CrIr3 (Pm-3m): calculated and measured properties

Lattice constant a
- calculated, DFT (r2SCAN): 3.806 Å
- calculated, DFT (PBEsol): 3.777 Å
- calculated, DFT (PBE): 3.815 Å
- experiment: 3.801 Å (α', ordered Cu3Au type)